First-principles data

monoclinic InGaPSb (Pm, #6) by MACE-MPA-0 (machine-learned potential) -> energy of mixing from In2PSb and Ga2PSb in the R3m structure 11.31 meV/atom
monoclinic In₅Ga₃P₄Sb₄ (Pm, #6) by LAK (remark: doubtful: it includes the strain energy of another functional's geometry) -> energy of mixing from In2PSb and Ga2PSb in the R3m structure 7.772 meV/atom